At the r2SCAN-D4//ωB97X-D3(BJ) level, gaseous Ti(C5Me5)⁻ (triplet, anion of: (pentamethylcyclopentadienyl)titanium) (remark: a ground state's spin is unsure) shows an electronic energy of the quintet relative to the triplet of -0.09 eV.